Simulation summary

amorphous InGaZnO₄ generated with a cooling rate of 270 K/ps, Zn atom (bonded to 4 O at 1.99 to 2.11 Å), quenched structure 8, no defects; LAK on r2SCAN geometries (remark: such values missed their lab check; a learned potential made the glass); ⁶⁷Zn NMR quadrupolar coupling parameter C_Q: 34.2 MHz